DFT results

Formula; Symmetry; Case; measured; Theory; Remark; Result
Ca2TiO3F2; P4/nmm; on the lattice of Sr2TiO3F2; -; DFT (PBEsol); -; reciprocal of the direction-averaged inverse hole effective mass 1.465 m₀
KSeO2F (potassium fluoroselenite); P21/m; -; -; SOGGA11; -; reciprocal of the direction-averaged inverse hole effective mass 3.361 m₀
FrKMnF5; Pmmm; -; -; hybrid DFT (HSE06); -; "reciprocal of the direction-averaged inverse hole effective mass 2.600 m₀; highest spin magnetic moment among all atomic sites 3.462 Bohr magnetons"
LiNbO3-type MgTiO3; R3c; +0.75% uniaxial strain along [1-100]; -; DFT (r2SCAN); -; "reciprocal of the direction-averaged inverse hole effective mass 2.016 m₀; E(ε) − E(0) 0.454 meV per atom; applied uniaxial stress (σ > 0 for tension) 1.900 GPa"
NaBaHgBi; F-43m; +0.5% biaxial strain in the (111) plane; -; MS2; doubtful; reciprocal of the direction-averaged inverse hole effective mass 0.194 m₀
rhombohedral boron nitride; -; -; -; DFT (r2SCAN); -; reciprocal of the direction-averaged inverse hole effective mass 0.931 m₀
Sn2ZnO3; P21/m; -; -; vdW-DF3-opt1; -; reciprocal of the direction-averaged inverse hole effective mass 0.842 m₀
Mg2ZrGeN4; P2/m; -; -; EV93; -; reciprocal of the direction-averaged inverse hole effective mass 0.403 m₀
MoCl6; P-31m; at 1 GPa; -; r2SCAN+D3(BJ); doubtful; reciprocal of the direction-averaged inverse hole effective mass 1.630 m₀
C8H4N2S2; P21/c; at 4 GPa; -; SG4; -; reciprocal of the direction-averaged inverse hole effective mass 1.847 m₀
C8H4N2; P21/c; -; -; r2SCAN+D3(BJ); -; reciprocal of the direction-averaged inverse hole effective mass 1.929 m₀
alpha-tin selenide; Pnma; +2.4% shear strain between [100] and [010]; unstrained SnSe (orthorhombic, distorted NaCl, Pnma): hole mass 0.15 m_e; LDA (VWN); -; reciprocal of the direction-averaged inverse hole effective mass 0.299 m₀
BaK2GeSSe3; P1; on the lattice of BaAg2GeSSe3; -; DFT (r2SCAN); -; reciprocal of the direction-averaged inverse hole effective mass 1.004 m₀
MgSnF6 (magnesium hexafluorostannate); Fm-3m; -; -; DFT (r2SCAN); doubtful; reciprocal of the direction-averaged inverse hole effective mass 2.801 m₀
C22H24O4; P-1; -; -; rVV10; doubtful: the cell isn't fully relaxed; reciprocal of the direction-averaged inverse hole effective mass 6.903 m₀
YGa5AlN7; R3m; on the lattice of YSc5AlN7; -; DFT (r2SCAN); -; reciprocal of the direction-averaged inverse hole effective mass 1.718 m₀
C12H14Cl4N4O2Pt; P-1; at 4.5 GPa; -; HSE06+D3(BJ); doubtful; reciprocal of the direction-averaged inverse hole effective mass 5.273 m₀
Pb2Cd2SSe3; Cm; at 3 GPa; -; GLLB-SC; -; reciprocal of the direction-averaged inverse hole effective mass 0.505 m₀
chalcopyrite magnesium silicon phosphide; I-42d; -0.5% uniaxial strain along [100]; -; DFT (r2SCAN); -; "reciprocal of the direction-averaged inverse hole effective mass 0.371 m₀; optical transition energy (median) 5.021 eV; E(ε) − E(0) 0.133 meV per atom; applied uniaxial stress (σ > 0 for tension) -0.400 GPa"
C2P2O6Te2; C2/c; at 6 GPa; -; rVV10; -; reciprocal of the direction-averaged inverse hole effective mass 0.318 m₀
Rb2GeBr2I2; I4/mmm; -2% biaxial strain in the (001) plane; -; DFT (PBEsol); -; "reciprocal of the direction-averaged inverse hole effective mass 0.107 m₀; E(ε) − E(0) 4.946 meV per atom; average in-plane stress (σxx + σyy)/2 (tensile > 0) -1.069 GPa"
C4H5NO4S; P-1; -; -; HSE06+D3(BJ); doubtful; reciprocal of the direction-averaged inverse hole effective mass 7.627 m₀
C10H2I2O2S2; P21/c; at 4.5 GPa; -; rVV10; -; reciprocal of the direction-averaged inverse hole effective mass 2.289 m₀
CuBS2; P21; +1.5% uniaxial strain along [001], other dimensions held; -; DFT (r2SCAN); doubtful; reciprocal of the direction-averaged inverse hole effective mass 1.620 m₀
La4SeS3O4; Cm; at 4 GPa; -; PBEsol+D3; doubtful; reciprocal of the direction-averaged inverse hole effective mass 0.860 m₀
C8H6Se2; P21/c; -; -; r2SCAN+D4; -; reciprocal of the direction-averaged inverse hole effective mass 2.387 m₀
TiS2 (titanium disulfide); P63mc; -; -; SCAN; doubtful: the gap is so narrow that the bands may be inverted; reciprocal of the direction-averaged inverse hole effective mass 0.226 m₀
MgSc2HfO6; P-6m2; -; -; DFT (PBEsol); -; reciprocal of the direction-averaged inverse hole effective mass 1.109 m₀
C20H28O4; P-1; -; -; HSE06+D3; doubtful; reciprocal of the direction-averaged inverse hole effective mass 5.243 m₀
BaGe7P10; P1; -; -; DFT (PBEsol); -; reciprocal of the direction-averaged inverse hole effective mass 0.540 m₀
Mg2HfZrN4; P2/m; -1% biaxial strain in the (001) plane; -; rev-vdW-DF2; -; reciprocal of the direction-averaged inverse hole effective mass 0.500 m₀
Sr3Bi2Te6; R-3m; -; -; DFT (LDA); -; reciprocal of the direction-averaged inverse hole effective mass 0.792 m₀